Computed values

Li2NaTa3O9 [P-3m1]; optB86b-vdW; conduction-band effective mass: 0.43 m_0
CaPbHf2O6 [Imm2]; r²SCAN+rVV10 (remark: doubtful); conduction-band effective mass: 0.52 m_0
NaVCl6 [R-3]; GGA-PBEsol (remark: doubtful); conduction-band effective mass: 3.13 m_0
Na4SeS [Pmmn], (2+2) SL; GGA-PBEsol; conduction-band effective mass: 0.25 m_0
BeCdHgTe3 [Cm]; TM; conduction-band effective mass: 0.10 m_0
CdIn2GeO6 [R-3]; PBEsol+D3; conduction-band effective mass: 0.15 m_0
LiInTe2 [P3m1]; PBEsol+D3(BJ); conduction-band effective mass: 0.35 m_0
CsPdI3 [C2/m]; DFT-LDA (remark: doubtful); conduction-band effective mass: 9.28 m_0
FrLuSe2 [R-3m]; SCAN+rVV10; conduction-band effective mass: 0.41 m_0
Mg3CdSTe3 [R3m]; TM; conduction-band effective mass: 0.21 m_0
H2InBr5 [P1]; MGGAC; conduction-band effective mass: 0.87 m_0
HgZn4Te3S2 [P1]; GGA-PBEsol; conduction-band effective mass: 0.09 m_0
Ag2CdZn3Al2S8 [P1]; GGA-PBEsol; conduction-band effective mass: 0.19 m_0
BaAl2S2Se2 [Cccm]; AK13; conduction-band effective mass: 0.71 m_0
Mg2Ge2PBi2As [C2]; LMBJ; conduction-band effective mass: 0.06 m_0
ZrSn2S6 [C2/m]; optB86b-vdW; conduction-band effective mass: 0.66 m_0
Li3TaSSe3 [R3m]; GGA-PBEsol (remark: doubtful); conduction-band effective mass: 1.64 m_0
ZrSn3SSe7 [P3m1]; HSE06+D3(BJ); conduction-band effective mass: 0.42 m_0
CsRb2Au3Sb2 [R-3m]; PBEsol+D3 (remark: doubtful); conduction-band effective mass: 0.34 m_0
CaMg2H6 [P4/mmm]; r²SCAN; conduction-band effective mass: 0.51 m_0
ScZnAsO [R-3m]; r²SCAN; conduction-band effective mass: 1.00 m_0
Y2CS [P6_3/mmc]; r²SCAN; conduction-band effective mass: 0.25 m_0
Sr2Ca4TeSe5 [C2/m]; optB88-vdW (remark: doubtful); conduction-band effective mass: 0.38 m_0
K3H2Br [P-3m1]; rSCAN; conduction-band effective mass: 0.49 m_0